Calculated properties

Within r²SCAN+rVV10, RhPt2 intermetallic (space group Cmcm) (remark: the magnetic order is undecided) is found to have a magnetic moment of 0.5 Bohr magnetons per atom.